First-principles data

HISS predicts that a (110) film of Cr4Al (about 9 Å thick ({310} on the underlying cubic axes)) has a computed band gap of 0.0 eV.

GGA-PBEsol predicts that Au4CuInSn6 (#146) has a density of states within about 0.4 eV of the Fermi level of 0.387 states/eV per atom.

GGA-PBEsol predicts that HfAu5Zn4 (#123) has a volume of 16 Å³/atom.

Stillinger-Weber (force field) predicts that Cd2Zn6SeSTe6 (#8) has a shear modulus (Hill average) of 23.68 GPa, a Young's modulus (Hill average) of 62.05 GPa, a highest zone-centre vibration of the computed cell of 404.2 cm⁻¹, an energy of mixing from CdZn3SeTe3 and CdZn3STe3 in the R3m structure of -0.034 meV/atom, a Poisson's ratio (Hill average) of 0.310 and a longitudinal speed of sound in a polycrystal of 3.931 km/s.